Calculated properties

| crystal | symmetry | case | method | remark | result |
|---|---|---|---|---|---|
| lithium copper niobium sulfide LiCu2NbS4 | P3_1 | - | r²SCAN | - | calculated energy gap 1.9 eV |
| HfZr2P | P42/n | (100) surface | r²SCAN | - | workfunction 3.4 eV |
| cesium platinum germanide Cs2PtGe2 | P-1 | compare: mixture | PBEsol against the same mixture relaxed again | - | formation energy with respect to competing phases (PBEsol) 89 meV per atom |
| V5B2HSe | I4/mcm | - | r²SCAN | - | calculated energy gap 0.0 eV |
| HoIr2P2 | I4/mmm | - | r²SCAN | 4f moments left out | magnetic moment 0.0 μB/atom |
| scandium indium oxide ScIn3O6 | Ia-3 | - | HSE | - | calculated smallest direct band-gap energy E_g,dir 3.63 eV; crystal density 6.31 g/cm^3; energy relative to competing phases 26 meV per atom |
| Li2GaRhTi2O8 | P43212 | (100) surface | r²SCAN | - | energy of adsorption of NH3 at a metal or metalloid ion site -1.66 eV |
| Hf2Ru intermetallic | P-3m1 | (10-10) facet | GGA-PBEsol | perhaps lowered by a distortion | surface formation energy 1.9 J/m^2 |
| palladium hafnium sulfide PdHfS2 | P3m1 | - | G0W0 with spin-orbit coupling | - | calculated energy gap 1.1 eV |
| BeB2C2 | Pmmn | - | G₀W₀@r²SCAN | - | lowest direct QP gap from one-shot GW starting from r2SCAN 1.80 eV; difference between the direct and fundamental band gaps (G0W0 from r2SCAN) 0.45 eV |
| Zr2Co3Al | P4332 | - | r²SCAN | - | bulk modulus B_0 134 GPa |
| copper niobium oxide Cu3Nb7O19 | R-3c | - | r²SCAN+U | - | enthalpy of formation -2.6 eV per atom |